DFT results

When a surface Hf atom (bonded to 6 O, and to O of the adsorbate; 1.6 Å below the adsorbate-free surface's top heavy atom) beside intact adsorbed benzaldehyde on hydroxylated monoclinic HfO2(-111), with 2.3 terminal OH and 2.3 bridging OH per nm² (coverage 0.76 per nm²) is calculated with r2SCAN on r2SCAN+rVV10 geometries, the Bader charge of Hf (ground state) is 2.69 e and the Bader charge of Hf (with the core hole, counting its charge) is 2.84 e.